Calculated properties

Q: What does MS0 give for CMgMoNb (P-3m1) (lattice fixed to that of NbMoInC)?
A: The density of states within about 0.2 eV of the Fermi energy is 0.591 states/eV per atom.

Q: What does r2SCAN give for As<sub>3</sub>B<sub>2</sub>Ga<sub>3</sub>N<sub>3</sub>Sb (P31m) (P = 4.5 GPa)?
A: The a-axis length is 5.988 Å, the c is 5.538 Å, the theoretical density is 5.982 g/cm^3, the average nearest-neighbor distance ⟨d<sub>NN</sub>⟩ is 1.895 Å, the shortest N nearest-neighbour distance is 1.515 Å and the first-shell N bond distance (max.) is 2.314 Å.